{"formula": "InGaZnO4 (amorphous)", "case": "O atom (neighbours Ga at 1.87 Å (which has 4 O), Zn at 1.97 Å (4 O), Zn at 2.18 Å (3 O), In at 2.18 Å (4 O); 2.68 Å from the defect) at an O vacancy holding one H (charge 0; as H on metal; the missing O was bonded to 1 In and 3 Zn; nearest metals Zn at 1.7 Å, Zn at 1.9 Å, Zn at 2.6 Å, In at 2.7 Å and Ga at 3.2 Å)", "xc": "LAK on r2SCAN geometries", "remark": "not checked against measurements; a learned potential made the glass; this form is never the stable one in HSE06", "¹⁷O a_iso [MHz]": -66.1, "¹⁷O hyperfine coupling Axx (smallest-magnitude principal value) [MHz]": -54.9, "intermediate-magnitude principal value of the ¹⁷O hyperfine tensor [MHz]": -55.2, "¹⁷O hyperfine tensor eigenvalue of greatest magnitude [MHz]": -88.2}